Crystal, Case, Method, Remark, Result
a vacancy of Al paired with O in place of N at the 180° domain wall on (11-20) in wurtzite AlN, "the armchair inversion boundary, charge -2, defect at (0.333, 0.667, 0) and (0.333, 0.667, -0.5) of the non-polar parent's cell, one defect per 107 Å² of wall, wall moving held flat", LDA on r2SCAN+rVV10 geometries, "not checked against measurements; the defect partly reverses its neighbours; uncorrected for its images' field, which can attract the wall", "E_b (wall step through the defect, easier direction) 0.834 eV; domain-wall step barrier through the defect, harder direction 1.182 eV; overall DW propagation barrier across the defect site (easier direction) 2.229 eV; overall DW propagation barrier across the defect site (harder direction) 3.096 eV"
Ge(Zr) substitutional point defect at the 180° domain wall with (010) wall plane in FE orthorhombic Pca2_1 ZrO₂, "tetragonal order parameter of equal sign on both sides, polar layers in registry, charge q = 0, defect at (0, 0, 0) referred to the nonpolar parent cell, 54 Å² of wall per defect, wall moves by O shifting within its tetrahedral cation cage", r2SCAN+rVV10, not checked against measurements; the wall slides freely from some places, "E_b (wall step through the defect, easier direction) 0.037 eV; domain-wall step barrier through the defect, harder direction 0.278 eV; overall DW propagation barrier across the defect site (easier direction) 0.781 eV; overall DW propagation barrier across the defect site (harder direction) 0.781 eV"
Sr(Zr) substitutional point defect at the 180° domain wall with (010) wall plane in FE orthorhombic Pca2_1 ZrO₂, "tetragonal order parameter of equal sign on both sides, polar layers in registry, charge q = -2, defect at (0, 0, 0) referred to the nonpolar parent cell, 54 Å² of wall per defect, wall moves by O shifting within its tetrahedral cation cage", r2SCAN+rVV10, "not checked against measurements; the periodic cell distorts the wall's potential step; the wall slides freely from some places; uncorrected for its images' field, which can attract the wall", "E_b (wall step through the defect, easier direction) 0.126 eV; domain-wall step barrier through the defect, harder direction 0.135 eV; overall DW propagation barrier across the defect site (easier direction) 0.279 eV; overall DW propagation barrier across the defect site (harder direction) 0.337 eV"
Al substituting for Ga at the 180° domain wall on (101̄0) in wurtzite GaN, "inversion domain boundary of zigzag IDB* type, charge state 0, wall area per defect 99 Å², wall advancing as a flat plane", HSE06 on r2SCAN+rVV10 geometries, not checked against measurements, "E_b (wall step through the defect, easier direction) 3.497 eV; domain-wall step barrier through the defect, harder direction 3.513 eV; overall DW propagation barrier across the defect site (easier direction) 3.497 eV; overall DW propagation barrier across the defect site (harder direction) 3.513 eV; clean-wall barrier for an equal wall area 3.425 eV"
N vacancy at the 180° domain wall on (213̄0) in wurtzite AlN, "IDB* wall with one kink per 2.5 unit cells, moving by kink propagation, q = +1, wall area per defect 123 Å²", r2SCAN on r2SCAN+rVV10 geometries, "not checked against measurements; uncorrected for its images' field, which can attract the wall", "E_b (wall step through the defect, easier direction) 0.928 eV; domain-wall step barrier through the defect, harder direction 0.930 eV; overall DW propagation barrier across the defect site (easier direction) 1.748 eV; overall DW propagation barrier across the defect site (harder direction) 1.748 eV"
Si substituting for Al at the 180° domain wall on (101̄0) in wurtzite AlN, "inversion domain boundary of zigzag IDB* type, charge state +1, wall area per defect 93 Å², wall advancing as a flat plane", r2SCAN+rVV10, "not checked against measurements; uncorrected for its images' field, which can attract the wall", "E_b (wall step through the defect, easier direction) 3.595 eV; domain-wall step barrier through the defect, harder direction 3.730 eV; overall DW propagation barrier across the defect site (easier direction) 3.636 eV; overall DW propagation barrier across the defect site (harder direction) 3.730 eV"
Ca in place of Ba at the 180° domain wall on (100) in tetragonal BaTiO3, "with a and b clamped to SrTiO3, charge 0, defect at (0, 0, 0) of the non-polar parent's cell, one defect per 65 Å² of wall, wall moving held flat", r2SCAN on r2SCAN+rVV10 geometries, not checked against measurements; the defect partly reverses its neighbours, "E_b (wall step through the defect, easier direction) 0.250 eV; domain-wall step barrier through the defect, harder direction 0.419 eV; overall DW propagation barrier across the defect site (easier direction) 0.419 eV; overall DW propagation barrier across the defect site (harder direction) 0.420 eV"
Ge substituting for Al at the 180° domain wall on (213̄0) in wurtzite AlN, "IDB* wall with one kink per 2.5 unit cells, moving by kink propagation, q = +1, wall area per defect 82 Å²", PBEsol on r2SCAN+rVV10 geometries, "not checked against measurements; uncorrected for its images' field, which can attract the wall", "E_b (wall step through the defect, easier direction) 1.140 eV; domain-wall step barrier through the defect, harder direction 1.141 eV; overall DW propagation barrier across the defect site (easier direction) 1.213 eV; overall DW propagation barrier across the defect site (harder direction) 1.223 eV"